Calculated properties

| Formula | Space group | System | Method | Remark | Result |
|---|---|---|---|---|---|
| LaHfNbO6 | P-31c | -1% biaxial strain in the (0001) plane | r2SCAN+D3(BJ)-ATM | - | elastic strain energy 2.707 meV atom⁻¹; direction-averaged in-plane stress σ_ip (positive for tension) -3.060 GPa |
| MgZnSeS | P1 | +1.2% biaxial strain in the (001) plane | PET-MAD-S 1.6 (machine-learned potential) | - | elastic strain energy 1.777 meV atom⁻¹; direction-averaged in-plane stress σ_ip (positive for tension) 1.080 GPa |
| 1T-Se2V | - | [1-100], [11-20] shear strain component = +3% | DFT-LDA | doubtful | elastic strain energy 3.336 meV atom⁻¹; τ 1.917 GPa |
| B2C8HgN8 | P-3m1 | (0001) in-plane biaxial strain of -1.5% | PET-MAD-S 1.6+D3(BJ) (machine-learned potential) | - | elastic strain energy 0.685 meV atom⁻¹; direction-averaged in-plane stress σ_ip (positive for tension) -0.451 GPa |
| PbTi2SnO6 (lead titanium tin oxide) | Amm2 | (001) in-plane biaxial strain of +1.2% | SevenNet-0 (machine-learned potential) | - | elastic strain energy 1.788 meV atom⁻¹; direction-averaged in-plane stress σ_ip (positive for tension) 1.629 GPa |
| InAl4N5 (indium aluminum nitride) | R-3m | +1.6% equibiaxial strain in (0001), other strain components zero | DFT (PBEsol) | - | elastic strain energy 8.965 meV atom⁻¹; direction-averaged in-plane stress σ_ip (positive for tension) 9.584 GPa |
| AlBGa2N4 | P-42m | [100], [001] shear strain component = +2.25% | SCAN+rVV10 | - | elastic strain energy 3.189 meV atom⁻¹; τ 4.461 GPa |
| BrI3Mg2 | Pm | uniaxial [010] strain of +3%, laterally clamped | rVV10 | - | elastic strain energy 4.038 meV atom⁻¹; uniaxial stress (+ tensile, − compressive) 1.288 GPa |
| Be2ZnHgS4 | P-42m | +1% biaxial strain in the (001) plane | DFT-LDA | - | elastic strain energy 1.025 meV atom⁻¹; direction-averaged in-plane stress σ_ip (positive for tension) 1.042 GPa |
| TaMo8 | I4/mmm | +2.25% shear strain between [001] and [100] | EAM (force field) | - | elastic strain energy 2.764 meV atom⁻¹; τ 2.488 GPa |
| Cd2Zn3Se3Te2 | R3m | +1% biaxial strain in the (11-20) plane, other dimensions held | r2SCAN meta-GGA | - | elastic strain energy 2.060 meV atom⁻¹; direction-averaged in-plane stress σ_ip (positive for tension) 1.176 GPa |
| MgCdZnO3 | P-3m1 | -2% uniaxial strain along [0001] | r2SCAN+D4 | - | elastic strain energy 3.240 meV atom⁻¹; uniaxial stress (+ tensile, − compressive) -4.842 GPa |
| chalcopyrite AgInS2 | - | +1% axial strain in the [100] direction | SevenNet-0 (machine-learned potential) | - | elastic strain energy 0.188 meV atom⁻¹; uniaxial stress (+ tensile, − compressive) 0.235 GPa |
| Sn3Si7 | I-4m2 | +1.5% uniaxial strain along [110] | SevenNet-l3i5 (machine-learned potential) | - | elastic strain energy 1.153 meV atom⁻¹; uniaxial stress (+ tensile, − compressive) 1.016 GPa |
| FeCu2Ga4 | I4/mmm | -3% biaxial strain in the (100) plane | r2SCAN meta-GGA | doubtful | elastic strain energy 21.84 meV atom⁻¹ |
| BGa2P3 | Cmc21 | +1.5% axial strain in the [010] direction | PET-OMAD-S (machine-learned potential) | - | elastic strain energy 2.038 meV atom⁻¹; uniaxial stress (+ tensile, − compressive) 2.588 GPa |
| AlAs2Ga2InN2 | Pm | (001) in-plane biaxial strain of +3% | r2SCAN+SOC | - | elastic strain energy 19.95 meV atom⁻¹; direction-averaged in-plane stress σ_ip (positive for tension) 5.993 GPa |
| hexagonal BaBr2 | - | -3% axial strain in the [1-100] direction | DFT-LDA | - | elastic strain energy 3.415 meV atom⁻¹; uniaxial stress (+ tensile, − compressive) -1.146 GPa |
| Cu4SnGeS6 | Cm | +1% biaxial strain in the (100) plane | r2SCAN meta-GGA | - | elastic strain energy 1.811 meV atom⁻¹; direction-averaged in-plane stress σ_ip (positive for tension) 1.498 GPa |
| In5P4Sb | I-4m2 | -3% biaxial strain in the (001) plane | BEEF-vdW | - | elastic strain energy 12.71 meV atom⁻¹; direction-averaged in-plane stress σ_ip (positive for tension) -2.436 GPa |
| AsGe2P2SbZn2 | P1 | (001) in-plane biaxial strain of +1.6% | r2SCAN+D3(BJ)-ATM | - | elastic strain energy 3.987 meV atom⁻¹; direction-averaged in-plane stress σ_ip (positive for tension) 1.759 GPa |
| Sb2Se5Sn | P1 | (001) in-plane biaxial strain of -1.6% | r2SCAN+D3(BJ) | - | elastic strain energy 1.085 meV atom⁻¹; direction-averaged in-plane stress σ_ip (positive for tension) -0.337 GPa |
| PbO (lead oxide) | I4/m | [100], [001] shear strain component = +2.4% | rVV10 | - | elastic strain energy 0.241 meV atom⁻¹; τ 0.139 GPa |
| wurtzite ZnS | P63mc | +1% biaxial strain in the (10-10) plane | CHGNet 0.3.0+D3(BJ) (machine-learned potential) | - | elastic strain energy 1.285 meV atom⁻¹; direction-averaged in-plane stress σ_ip (positive for tension) 0.996 GPa |
| Ba2CoGa | R3m | -0.5% uniaxial strain along [11-20] | PET-OMat-S (machine-learned potential) | - | elastic strain energy 0.048 meV atom⁻¹; uniaxial stress (+ tensile, − compressive) -0.098 GPa |
| beta-Si3N4 | P63/m | -2.25% uniaxial strain along [11-20], other dimensions held | DFT-LDA | - | elastic strain energy 6.758 meV atom⁻¹; uniaxial stress (+ tensile, − compressive) -9.422 GPa |
| rutile GeO2 | P42/mnm | -2% uniaxial strain along [110] | DFT (PBEsol) | - | elastic strain energy 5.348 meV atom⁻¹; uniaxial stress (+ tensile, − compressive) -9.009 GPa |
| Y2Ni2Te (yttrium nickel telluride) | P-6m2 | (0001) in-plane biaxial strain of -1% | SevenNet-0 (machine-learned potential) | - | elastic strain energy 1.713 meV atom⁻¹; direction-averaged in-plane stress σ_ip (positive for tension) -1.208 GPa |
| B1 MgTe | - | (001) in-plane biaxial strain of +1% | DFT (PBEsol) | - | elastic strain energy 1.499 meV atom⁻¹; direction-averaged in-plane stress σ_ip (positive for tension) 1.052 GPa |
| Mg3ZnO4 (magnesium zinc oxide) | Cmmm | +2% equibiaxial strain in (001), other strain components zero | DFT-LDA | - | elastic strain energy 9.422 meV atom⁻¹; direction-averaged in-plane stress σ_ip (positive for tension) 7.852 GPa |
| body-centered cubic Ta | - | uniaxial [001] strain of +2%, laterally clamped | EAM (force field) | - | elastic strain energy 6.514 meV atom⁻¹; uniaxial stress (+ tensile, − compressive) 6.245 GPa |
| wurtzite GaN | P63mc | +2.4% uniaxial strain along [1-100], other dimensions held | Tersoff (force field) | - | elastic strain energy 6.953 meV atom⁻¹; uniaxial stress (+ tensile, − compressive) 8.047 GPa |